DFT-r2SCAN predicts that neutral interstitial As in As1 Ga1 in R-3m (supercell size: 28 atoms) has a maximum host-atom displacement of 1.321 Å.